First-principles data

crystal; space group; theory; result
KBa4Ca(BO3)3Te; I4/mcm; r²SCAN; volume 17.8 Å^3/atom
TbNiSn; Pnma; r²SCAN; "shear modulus 45 GPa; E 117 GPa"